{"compound": "AlGaSeS", "space_group": "P3m1", "method": "DFT-LDA", "lowest optical phonon at the zone centre (negative if imaginary) [cm⁻¹]": 73.78}
{"compound": "In4N3P", "space_group": "Pm", "method": "PET-OMat-S (machine-learned potential)", "lowest optical phonon at the zone centre (negative if imaginary) [cm⁻¹]": 62.36}